First-principles data

Sc$_3$HfSi$_4$O$_{13}$N (C2/m); HSE06; computed band gap 4.4 eV
Ni3Ga5Ge (P3m1); r²SCAN; energy of formation -0.3 eV/atom
Bi2NiTiO6 (R3); r2SCAN+U; density 8.26 g/cm³; energy above competing phases 27 meV/atom
Nb$_6$NiAl (Pm$\bar{3}$); anisotropic Eliashberg theory in PBEsol; superconducting temperature by anisotropic Eliashberg theory 23.7 K
CuZr$_2$N$_3$ (R$\bar{3}$m); r2SCANh; energy of formation -1.4 eV/atom
Y$_5$Ru$_2$O$_{12}$ (C2/m); r²SCAN; density 5.60 g/cm³; energy above competing phases -27 meV/atom; cohesive energy 6.55 eV/atom
ordered Sc$_3$Ru$_4$In$_{0.8}$Ga$_{0.2}$ (P1); r²SCAN; largest atomic moment 0.95 μB; magnetisation 0.00 T; size of the spin polarisation at Fermi level 0.00 %; lead of parallel spins over the best other order -10 meV per magnetic atom
Au$_3$SbS$_3$ (11$\bar{2}$0) surface (R3c); r²SCAN; surface energy 0.4 J/m2
BaScSb (P4/nmm); r2SCAN+rVV10; plasma frequency along a 1.82 eV; plasma frequency along b 1.82 eV; plasma frequency along c 1.62 eV; highest plasma frequency of any direction 1.82 eV
Ag$_3$Cu$_3$P$_2$S$_8$ (P1); r2SCAN's bands fitted to HSE06's (with spin-orbit coupling); band gap of the bands used, in HSE06 with spin-orbit coupling 2.34 eV
NiTaO$_4$ (I4$_1$md); Boltzmann equation in r2SCAN+U; share of the lattice thermal conductivity that is tunnelling between modes at 300 K by the Boltzmann equation in r2SCAN+U 4.71 %; mean width of the phonons, as a share of their frequency, at 300 K by the Boltzmann equation in r2SCAN+U 1.77 %
CaAgI$_3$ (R$\bar{3}$); r2SCAN with the gap of HSE06, with independent particles; film's extinction coefficient k at 193 nm 1.10; film's refractive index n at 193 nm 2.16
Hf$_3$Ta$_2$Si$_3$B (P6$_3$/mcm); r²SCAN; volume 16 Å³/atom
ZrNbCN (P6$_3$mc); r²SCAN; energy of formation -1.3 eV/atom
ordered CuGa$_{0.5}$Al$_{0.5}$O$_2$ (C2/m); r²SCAN; shear modulus 76 GPa; Young's modulus 201 GPa
Cd$_3$SeS$_2$ (I4/mmm); r2SCAN with spin-orbit coupling; inversion energy by r2SCAN (negative if inverted) 1.43 eV